Simulation summary

WC predicts that the (100) surface of Mg4RhCu (I422) (9.5 Å film) has a calculated electronic band gap of 0.00 eV. HSE12s gives the (10-10) surface of TaAu5 (P-62m) (4.3 Å film) a calculated electronic band gap of 0.00 eV. HSE06+D3(BJ) gives In4 Sb2 Te9 (C2/m, no. 12) a calculated electronic band gap of 0.00 eV. hybrid DFT (HSE06) predicts that a (100) film of MgY4In3 (about 10 Å thick ({110} on the underlying cubic axes), with Ga for the outermost In) has a calculated electronic band gap of 0.00 eV. hybrid DFT (HSE06) gives a (112̄0)-oriented La1 Si1 Zn1 surface (P6̄m2, no. 187) (16.7 Å thick) a calculated electronic band gap of 0.00 eV. r2SCAN+rVV10 gives a (101̄0)-oriented Cu1 Nb2 Zn3 surface (P6₃/mmc, no. 194) (13.0 Å thick) a calculated electronic band gap of 0.00 eV. WC gives a (100)-oriented Ag2 Ba1 Zn2 surface (I4/mmm, no. 139) (4.7 Å thick) a calculated electronic band gap of 0.00 eV. HSE06+D3 predicts that ordered Bi₂Te₁.₅Se₀.₅S (Cm, no. 8) has a calculated electronic band gap of 0.73 eV. DFT (PBEsol) predicts that the (010) surface of RaCoN3 (C2/m) (6.7 Å film) has a calculated electronic band gap of 0.00 eV. hybrid DFT (HSE06) predicts that a (110)-oriented film of Ag1 In1 Pt1 Sc1 (≈12 Å thick, Ag → Au substitution at the outermost Ag sites) has a calculated electronic band gap of 0.00 eV. HISS predicts that Ba1 Se1 Te1 (Imm2, no. 44) has a calculated electronic band gap of 0.00 eV. optB88-vdW predicts that a (101)-oriented Mo1 N1 Ta1 surface (P4/nmm, no. 129) (5.7 Å thick) has a calculated electronic band gap of 0.00 eV. DFT (r2SCAN) predicts that Au1 Sb1 Ta6 (P4̄m2, no. 115) has a calculated electronic band gap of 0.00 eV. HISS predicts that Bi1 O4 V1 (Pbcn, no. 60) has a calculated electronic band gap of 4.45 eV. DFT (PBEsol) predicts that a (110)-oriented P1 S4 Sc4 surface (I4/m, no. 87) (5.8 Å thick) has a calculated electronic band gap of 0.00 eV. N12-SX gives a (112̄0)-oriented Hg1 P1 Sb1 surface (P3m1, no. 156) (5.8 Å thick) a calculated electronic band gap of 1.12 eV. optPBE-vdW gives a nanosheet of S3 Se5 Sn3 V1 (Pm, no. 6) (2-layer slab) a calculated electronic band gap of 0.00 eV. HSEsol+SOC predicts that a (110)-oriented ordered GeS₀.₅Te₀.₅ surface (P2₁/m, no. 11) (6.6 Å thick) has a calculated electronic band gap of 1.62 eV. DFT (r2SCAN) predicts that a (101)-oriented Ge1 Ru5 Ti4 surface (P4/mmm, no. 123) (11.9 Å thick) has a calculated electronic band gap of 0.00 eV. DFT (PBEsol) gives a (110)-oriented Ni1 Si1 Sr1 surface (P2₁3, no. 198) (8.8 Å thick) a calculated electronic band gap of 0.00 eV. AM05 gives Ca6O5F (C2/m) a calculated electronic band gap of 0.00 eV. hybrid DFT (HSE06) gives the (100) surface of Zr2Nb (P4/nmm) (8.3 Å film) a calculated electronic band gap of 0.00 eV. optB86b-vdW gives Al3 V2 (P4/m, no. 83) a calculated electronic band gap of 0.00 eV. HSE12s gives a (001)-oriented La1 Mg2 Y2 surface (Cmcm, no. 63) (5.5 Å thick) a calculated electronic band gap of 0.00 eV.